First-principles data

According to PET-OMat-S (machine-learned potential), SiGa (I-4m2) has a formation energy of 0.26 eV atom⁻¹. According to PBE, CuNb (Cmcm) (remark: doubtful: it includes the strain energy of another functional's geometry) has a formation energy of 0.08 eV atom⁻¹. At the r2SCAN level, InGaS3 (C2/m) shows a formation energy of -0.67 eV atom⁻¹. At the SevenNet-l3i5 (machine-learned potential) level, Mg₂SiO₄ (Pbam) shows a formation energy of -2.64 eV atom⁻¹. Measurements on Mg2SiO4 (Pnma) find a formation enthalpy of -520.02 kcal/mol (298.15 K). According to PET-OMat-S (machine-learned potential), TaWCo6 (P-6m2) has a formation energy of -0.18 eV atom⁻¹. At the r2SCAN level, LaPb2TaO6 (C2/m) shows a formation energy of -2.56 eV atom⁻¹. According to PBEsol, InGaAlAs3 (P3m1) has a formation energy of -0.29 eV atom⁻¹. According to r2SCAN+rVV10, MnNbBr₆ (P3̄1m) (remark: doubtful: it includes the strain energy of another functional's geometry) has a formation energy of -1.30 eV atom⁻¹. At the LDA level, TiIrCo2Si4 (Pm) (remark: doubtful: it includes the strain energy of another functional's geometry) shows a formation energy of -0.50 eV atom⁻¹. At the vdW-DF-cx level, IrCu₂ (P3̄m1) shows a formation energy of 0.08 eV atom⁻¹. At the MACE-MPA-0 (machine-learned potential) level, TaNb₃C₂N₂ (R3̄m) shows a formation energy of -0.75 eV atom⁻¹. At the PBE level, Ba2HgO3 (C2/c) shows a formation energy of -2.01 eV atom⁻¹.